First-principles data

Task: estimate the PBEsol at r²SCAN's lattice result for Cl on O's site next to N on O's site in α-Al2O3 (R-3c) (charge 0, C1 symmetry).
Answer: mean separation of the defect's nitrogen atom from 3 neighbouring aluminum atoms 1.852 Å